Computed values

Co2RhIr9 [P4/mmm] by r²SCAN -> states at the Fermi level per eV per atom of its element (Co 3d) 0.87, states at the Fermi level per eV per atom of its element (Rh 4d) 0.88, states at the Fermi level per eV per atom of its element (Ir 5d) 0.84